Computed values

crystal	space group	method	work function [eV]
(10-12) SrCu₂Si surface	P6₃/mmc	r²SCAN	3.24